Simulation summary

CuAg$_4$ (#139), neutral Ag vacancy (next to 8 Ag and 4 Cu), 25-atom host supercell by BEEF-vdW → density of states within about 0.4 eV of the Fermi energy 0.281 states/eV per atom
La3AlS6 (R3) by HSE → elastic Debye temperature θ$_D$ 265.7 K
9M-IrBaO$_3$ by r²SCAN (remark: doubtful: it includes the strain energy of another functional's geometry) → formation energy per atom -1.82 eV per atom
NbW3S7Te (P3m1), neutral Nb interstitial, 36-atom cell by r2SCAN+SOC → density of states within about 0.4 eV of the Fermi energy 0.340 states/eV per atom